Calculated properties

wurtz-stannite Li2CdSiS4 by r2SCAN → hole mass (along a) 0.74 m_e, hole mass (along c) 3.4 m_e, hole mass (along b) 7.9 m_e
orthorhombic K2B2S5 in Pnma, no. 62 by r2SCAN+rVV10 shifted to the HSE06 gap → refractive index at long wavelengths 1.94, electronic permittivity 3.77, refractive index at 589 nm 2.01, birefringence at long wavelengths 0.421, birefringence at 589 nm 0.482, Abbe number 19
cubic ZnGaCr4S8 in F-43m, no. 216 by r2SCAN → net moment 0.9 μB/atom
tetragonal Ti4NbMn5 in P4/mmm, no. 123 by r2SCAN + spin-orbit coupling → spin magnetisation 0.32 T
Ba3SrAg4 in Pm by r2SCAN → states at the Fermi level per eV per atom of its element (Ba 5d) 0.91, states at the Fermi level per eV per atom of its element (Sr 4d) 0.61, states at the Fermi level per eV per atom of its element (Ag 4d) 0.026
monoclinic Cu(NH3)5F2·NH3 in P21, no. 4 by r2SCAN+rVV10 → volume 7 Å³/atom
V6MoAl in Amm2 by r2SCAN → interband ε2 (0.5 eV) 98, interband ε2 (0.75 eV) 71, interband ε2 (1 eV) 62, interband ε2 (1.25 eV) 48, interband ε2 (1.5 eV) 35, interband ε2 (2 eV) 25
rhombohedral Li4Y3AsS8 in R-3m, no. 166 by r2SCAN → mean Bader basin volume (Li) 3.9 Å³, mean Bader basin volume (Y) 14.0 Å³, mean Bader basin volume (As) 15.8 Å³, mean Bader basin volume (S) 30.4 Å³
tetragonal CoNi4Zn in P4/mmm, no. 123 by r2SCAN → mean Bader charge (Co) 0.16 e, mean Bader charge (Ni) -0.10 e, mean Bader charge (Zn) 0.22 e
tetragonal Sr2MgPd3Sn4 in P-4m2, no. 115 by r2SCAN → volume 24 Å³/atom
rhombohedral CaThCl6 in R-3, no. 148 by HSE06 → calculated band gap 6.4 eV
trigonal SmPu2O6 in P-3m1, no. 164 by r2SCAN (remark: One compound that might be among its lowest competing phases, SmPu9O20 (structure by analogy, space group P-1, with 30 atoms in its primitive cell), went uncalculated, so the energy above the hull may be too low) → energy above hull 21 meV/atom
tetragonal Cs5HBr4 in I4/mmm, no. 139 by r2SCAN+rVV10 → energy above hull 57 meV/atom, cohesive energy 2.87 eV/atom, density 3.63 g/cm³
orthorhombic Mg4RhSn2 in Cmmm, no. 65 by r2SCAN → wavelength (dip in reflectance) 450 nm, reflectance (dip in reflectance) 50 %
orthorhombic TiPd6Au2 in Fmmm, no. 69 by r2SCAN → permittivity at 633 nm (ε1) -4.5, permittivity at 633 nm (ε2) 30
trigonal Sr2SeAt2 in P-3m1, no. 164 by r2SCAN+rVV10 → energy of formation -1.9 eV/atom